[HSE06 ΔSCF on r2SCAN geometries] amorphous phase of In-Ga-Zn-O with 2:1:3 cation stoichiometry, O atom (neighbours Ga at 1.92 Å (which has 5 O), In at 2.06 Å (5 O), In at 2.19 Å (5 O); 2.34 Å from the defect) at interstitial H (charge -1; as H on metal; nearest metals Zn at 1.6 Å, In at 1.9 Å, Zn at 2.4 Å, Zn at 2.5 Å and Ga at 2.9 Å) (remark: not checked against measurements; a learned potential made the glass; usually not the lowest form at this charge; without the cell's charged background, about 0.2 eV higher per unit of positive charge): O 1s core-level binding energy shift relative to the O average in the defect-free film = -0.96 eV
[transition-state theory on HSE06-D3(BJ)//r2SCAN+rVV10 with a ωB97M-V cluster correction] β-Si3N4(0001) with 6.0 Si-H and 6.0 NH per nm², etch step (*N)2(*NH)SiH + H2O(g) → (*N)2SiH(OH)···*NH2 (H2O adding across the Si-N back bond (to *NH)), 1.50 nm² cell (remark: r2SCAN+rVV10 missed its lab check on barriers): log₁₀[r(1 Torr, 25 °C)/s⁻¹] for reaction from the gas phase (r per free site) = -20.0, log₁₀[r(1 Torr, 250 °C)/s⁻¹] for reaction from the gas phase (r per free site) = -10.7, log₁₀[r(1 Torr, 600 °C)/s⁻¹] for reaction from the gas phase (r per free site) = -5.7, log10 of the rate constant in s⁻¹ for passage from the adsorbed state through the TS at 25 °C = -15.1, log10 of the rate constant in s⁻¹ for passage from the adsorbed state through the TS at 250 °C = -3.7, log10 of the rate constant in s⁻¹ for passage from the adsorbed state through the TS at 600 °C = 2.4
[rev-vdW-DF2] hydroxylated α-Al2O3(0001) slab bearing 15.3 bridging OH per square nanometer of surface, band of the antisymmetric Si-C stretch of CH3 bonded to Si (mixed with the rock of CH3 bonded to Si; one mode per cell) at the reacting site after the step O-H* + SiMe2(NMe2)2 → O-SiMe2(NMe2)* + HNMe2, 1.4 nm² cell (remark: such values missed their lab check in r2SCAN+rVV10; the product may have lower forms): ω_harm = 651 1/cm
[PBEsol ΔSCF on r2SCAN+rVV10 geometries] OH-terminated m-HfO2(001) (7.6 bridging OH nm⁻²), surface Hf atom (bonded to 6 O, and to N of the adsorbate; 1.1 Å below the adsorbate-free surface's top heavy atom) beside reacted Sn(NMe2)4 (turned into C8H25N4Sn (with H from the slab, on Hf and O)), coverage 0.95 per nm² (remark: its lab check passed, but had no case like this; other products may be lower; less sure for a transition metal in a compound): XPS chemical shift of Hf 4f7/2 from the substrate component = 0.03 eV
[HSE06 on r2SCAN geometries] amorphous InGaO_x (In/Ga = 1/1), O atom (bonded to 1 In and 2 Ga; 2.60 Å from the defect) at an O vacancy with one H 2.1 Å away (charge -1; as H on metal; the missing O was bonded to 2 In and 1 Ga; the metals nearest to the vacant site are Ga at 1.6 Å, In at 2.0 Å, In at 2.2 Å, In at 3.7 Å and Ga at 3.7 Å) (remark: such values missed their lab check; a learned potential made the glass; it may ionize in a larger cell; metals trap two of the electrons, and in HSE06 such forms are almost never as stable as charge +1): ¹⁷O quadrupole coupling C_Q (eQV_zz/h) = 5.84 MHz
[r2SCAN+rVV10] α-quartz SiO2(0001) carrying 9.7 geminal silanols per nm² of surface, reaction O-H* + InMe3 → O-InMe2* + CH4 (first ligand exchange), 1.44 nm² cell: R(H-C) in the transition-state geometry, new bond = 1.57 Å, R(In-O) in the transition-state geometry, new bond = 2.54 Å, d(O–H) at the TS (bond cleaved) = 1.10 Å, d(In–C) at the TS (bond cleaved) = 2.37 Å, lower bound on the magnitude of the imaginary frequency at the transition state = 386 1/cm
[HSE06] substitutional F on the O site in amorphous In-Zn-O (In:Zn = 5:1), mean over sites (remark: a learned potential made the glass; not checked against measurements; a lower hop is often missed; one hop doesn't show how mobile it is; the sites that gave a value needn't be typical): minimum migration barrier for a single F hop in the +1 charge state = 1.54 eV
[RPBE//r2SCAN+rVV10] pristine Pt(111) surface, etch step CF4(g) → CF3 (on 1 Pt) + F (on 1 Pt) (CF4 breaking its C-F bond), 1.07 nm² cell (remark: not checked against measurements; its electronic state is in doubt): initial-state adsorption energy E_ads (negative values indicate binding) = 0.18 eV, reaction energy relative to the separated reactants = 1.10 eV
[PBEsol on HSE06 geometries] AlN, yttrium on the aluminum site paired with a native nitrogen interstitial (Y(Al)–N(i)), charge +1, spin 1, about C1 symmetry, nucleus: Al with 5 N at 1.85 to 2.30 Å, 2.3 Å from the atom with the most spin (remark: the isotropic part lacks core polarization): ²⁷Al isotropic hyperfine coupling constant = 8.29 MHz, b(²⁷Al) = (A_∥ − A_iso)/2 = 2.27 MHz
[HSE06-D3(BJ)//r2SCAN+rVV10] hydroxylated bixbyite In2O3 (111) surface at a bridging-OH density of 3.4 nm⁻², etch step *In + *OH + HF(g) + HF(g) → *In-F + HF(g) + H2O(g) (HF turning OH into H2O, with a second HF as the proton's relay), 1.78 nm² cell (remark: not checked against measurements; a barrierless path may exist; a higher saddle may lie on the way; the saddle covers only a later part of the step; the saddle covers only part of the step; the saddle may be that of another motion): reverse activation energy relative to the adsorbed products = 0.07 eV
[transition-state theory on PBEsol] adsorbed Mo monomer at a type-B step (triangular microfacet) on Pd(111) (remark: the same calculation in r2SCAN+rVV10 missed its lab check on barriers; the adatom is metastable, as it's lower once it enters or rearranges the surface; the program warned about an electronic state; functionals disagree on its spin; the prefactor is assumed, and may be tenfold off): periphery-diffusion hopping rate per path along the foot of the step at 25 °C = 1.3e+06 s⁻¹, periphery-diffusion hopping rate per path along the foot of the step at 100 °C = 2.7e+07 s⁻¹, periphery-diffusion hopping rate per path along the foot of the step at 250 °C = 8.4e+08 s⁻¹, periphery-diffusion hopping rate per path along the foot of the step at 400 °C = 5.7e+09 s⁻¹
[rev-vdW-DF2] surface reaction ZrI4* + AlH3* → AlH3I* + ZrI3* on an Al-terminated (110) slab of D0_23 ZrAl3: d(Zr–I) at the transition state for the bond being cleaved = 3.99 Å, TS I···Al distance (bond formation) = 2.93 Å, modulus of the imaginary harmonic frequency of the transition structure on a rigid slab = 29 1/cm, net Bader charge of the adsorbate at the transition state = -2.22 e, ZPE difference between transition state and initial state = -0.03 eV